{"formula": "orthorhombic LaPdAl4 (010)", "sg": "Cmcm, No. 63", "case": "top layer a half-occupied layer of Al, then Al", "xc": "DFT (r2SCAN)", "electron work function [eV]": 4.00}
{"formula": "ErAl2", "sg": "Fd-3m", "case": "(111) surface, ending in half a plane of Er over 3 Al", "xc": "DFT (r2SCAN)", "electron work function [eV]": 2.74}
{"formula": "tetragonal AgIn2AsSe2 (101)", "sg": "I-4m2, No. 119", "case": "top layer Se, then In", "xc": "r2SCAN+rVV10", "electron work function [eV]": 4.92}
{"formula": "Y4Ni3Cu", "sg": "Pmm2", "case": "(001) surface, ending in Y over Ni", "xc": "DFT (r2SCAN)", "electron work function [eV]": 2.99}